DFT results

When a Bi2ZnO6(10-11) slab (P-31m) (9.7 Å film) is calculated with PBEsol+U (remark: doubtful: it includes the strain energy of another functional's geometry), the surface energy σ is 0.63 J/m^2.

When the (100) surface of UCu2Ge2 (I4/mmm) (4.0 Å film) is calculated with HSE12 (remark: doubtful: it includes the strain energy of another functional's geometry), the surface energy σ is 1.54 J/m^2.

When a ZnCuBa2(11-20) slab (R3m) (8.9 Å film) is calculated with vdW-DF (remark: doubtful: it includes the strain energy of another functional's geometry), the surface energy σ is 0.69 J/m^2.

We ran SOGGA on a Pb2Pt(100) slab (I4/mcm) (10.5 Å film) (remark: doubtful: it includes the strain energy of another functional's geometry) and found that its surface energy σ is 0.61 J/m^2.

We ran r²SCAN on a Bi2AuCa(100) slab (I4/mmm) (4.7 Å film) and found that its surface energy σ is 0.43 J/m^2.

We ran r²SCAN on the (001) surface of Hf5TaRu6 (Immm) (6.8 Å film) and found that its surface energy σ is 2.37 J/m^2.

We ran r2SCAN+SOC on the (010) surface of Zr2Ta3Ge4 (P21/c) (3.5 Å film) (remark: doubtful: it includes the strain energy of another functional's geometry) and found that its surface energy σ is 2.19 J/m^2.

We ran r2SCAN+rVV10 on a Cu5Ni(11-20) slab (P-3m1) (5.0 Å film) (remark: doubtful: it includes the strain energy of another functional's geometry) and found that its surface energy σ is 2.26 J/m^2.

When an Ir2FeTi3(101) slab (P4/mmm) (8.4 Å film) is calculated with PBEsol, the surface energy σ is 2.82 J/m^2.

When a RhCs4O4(010) slab (C2/m) (13.2 Å film) is calculated with HSE06, the surface energy σ is 0.39 J/m^2.

When the (100) surface of Sc5BiSe4 (Immm) (7.8 Å film) is calculated with PBEsol, the surface energy σ is 0.90 J/m^2.

When a CoMo2B2(100) slab (Immm) (6.3 Å film) is calculated with LDA (remark: doubtful: it includes the strain energy of another functional's geometry), the surface energy σ is 4.49 J/m^2.

We ran PET-OMAD-S (machine-learned potential) on a Zn2Sr(11-20) slab (P6/mmm) (11.1 Å film) and found that its surface energy σ is 0.71 J/m^2.

When a PdSr2(101) slab (I4/mcm) (7.6 Å film) is calculated with HSE06 (remark: doubtful: it includes the strain energy of another functional's geometry), the surface energy σ is 0.46 J/m^2.

We ran LDA on a GaZr4PN2(11-20) slab (P-6m2) (8.3 Å film) (remark: doubtful: it includes the strain energy of another functional's geometry) and found that its surface energy σ is 2.15 J/m^2.

When the (100) surface of RbO2F2 (C2/m) (10.0 Å film) is calculated with PBEsol, the surface energy σ is 0.07 J/m^2.